First-principles data

Compound & Space group & System & Method & Remark & Result \\
\hline
beta-Si$_3$N$_4$ & - & Re$_{\mathrm{Si}}$ center, charge 0, spin 1/2, about Cs symmetry, nucleus: Si with 4 N at 1.71 to 1.75 Å, 2.98 Å from the atom with the most spin, mean of 2 alike & PBEsol on HSE06 geometries & - & integrated spin magnetization in the atom's Voronoi volume 0.005 electrons \\
Ge(100)-(2×1):SH,H with one SH and one H per dimer and the SH groups aligned along one side of the row & - & reaction S-H* + SiH3(NiPr2) → S-SiH3* + HNiPr2 (first ligand exchange), 1.28 nm² cell & HSE06-D3(BJ)//r²SCAN+rVV10 & r2SCAN+rVV10 missed its lab check on barriers & E$_a$ (relative to the adsorbed state) 0.38 eV; TS energy vs. separated reactants -0.28 eV; reverse reaction barrier relative to the adsorbed product state 0.86 eV; overall barrier height, largest energy difference between any state and a later, higher one, counting desorption 0.50 eV \\
Re & P6$_3$/mmc & freestanding 1.19-nm-thick (10$\bar{1}$0)-oriented thin film, 10 atomic layers, both faces Re-terminated and cut 0.80 Å above the next layer, 300 K, current along [1-210] & PBEsol on rescaled r²SCAN geometries & not checked against measurements & Sharvin conductance per unit width with E$_F$ shifted by -0.2 eV 18.9 G₀/nm; Sharvin conductance per unit width with E$_F$ shifted by -0.1 eV 19.1 G₀/nm; Sharvin conductance per unit width with E$_F$ shifted by +0.1 eV 17.0 G₀/nm; Sharvin conductance per unit width with E$_F$ shifted by +0.2 eV 17.4 G₀/nm \\
one Si atom interacting with a free-standing 1H-WS$_2$ monolayer containing one V_S on its top face & - & - & r²SCAN+rVV10 & r2SCAN+rVV10 missed the one such barrier measured; bonds of the sheet break open; the atom probably desorbs more easily than it passes; assumes that the spin changes freely & penetration barrier from the landing site, approaching from above 4.42 eV; barrier for passage through the layer for an atom arriving from below, measured from where it lands 2.09 eV \\
Pd$_2$Al$_3$ & P$\bar{3}$m1 & freestanding 1.48-nm-thick (11$\bar{2}$0)-oriented thin film, 7 atomic layers & RPBE on rescaled r²SCAN geometries & not checked against measurements & formation energy per atom relative to the parent bulk crystal at 0 K 0.166 eV/atom; energy relative to bulk, normalised to the nominal surface area (T = 0 K) 1.20 J m-2 \\
gas-phase dissociation PtCl2(PMe3) → PtCl(PMe3) + Cl & - & - & B2GP-PLYP-D3(BJ)//ωB97X-D3(BJ) & not checked against measurements; includes a large, rough spin-orbit shift & dissociation energy at 0 K 3.54 eV \\
h-BN & P63/mmc & N on B's site next to N on B's site, at the measured lattice, charge -1, spin 1/2, about C1 symmetry, nucleus: B with 3 N at 1.43 to 1.44 Å, 2.43 Å from the atom with the most spin & r²SCAN on HSE06 geometries & a lower, rearranged state exists & ¹¹B nuclear quadrupole coupling eQV_zz/h 3.60 MHz; integrated spin magnetization in the atom's Voronoi volume 0.011 electrons \\
the gas-phase protolysis MoCp2Cl2 + N2H4 → Mo(NH2NH)Cp2Cl + HCl & - & - & PW6B95-D3(BJ)//ωB97X-D3(BJ) & the same calculation in ωB97M-V missed its lab check on transition metals' reaction enthalpies & enthalpy change from reactants to products at 298 K 72.0 kJ mol⁻¹ \\
Mo$_3$Si(110) surface reaction SiHI$_2$* → SiI$_2$* + H* (Si-terminated slab, 11.8 at./nm² of preadsorbed Si) & - & 1.35 nm² cell & harmonic transition-state theory on RPBE//rev-vdW-DF2 & - & log10(k$_f$/s⁻¹) at 200 °C 5.7; log10(k$_f$/s⁻¹) at 300 °C 6.9; log10(k$_f$/s⁻¹) at 400 °C 7.8 \\
Ir & Fm$\bar{3}$m & random distribution of Sn on the Ir sublattice, 2.9 per 100 lattice sites, atoms at rest, averaged over directions & LDA + Kubo-Greenwood on PBEsol geometries & - & ρ$_0$ 12.4 micro-ohm cm; residual resistivity per unit defect concentration 4.3 μΩ cm per % of sites \\
polar orthorhombic (Pca21) HfO$_2$ with Ca on 3.12% of the cation sites and Nb on 6.25% of the cation sites & - & stress-free, one quasi-random Hf29Nb2CaO64 cell, uniform polarization reversal with oxygen crossing the cation planes, through Pbcm & r²SCAN+rVV10 & - & mean anion shift relative to the cation sublattice 0.687 angstrom; average dynamical charge per anion along the switching path -2.03 e \\
NbN & P$\bar{6}$m2 & Cl$_{\mathrm{i}}$ center, most stable site, Cl takes a site of N and pushes that atom out, Cl next to 6 Nb and 9 N, host N displaced off the lattice sites, Cl taken from HCl with release of H2 & RPBE on rescaled r²SCAN geometries & not checked against measurements; the small cell strains the interstitial, raising its energy & solution energy without ZPE correction 8.96 eV; energy of solution corrected for zero-point vibrations using r2SCAN frequencies 8.99 eV \\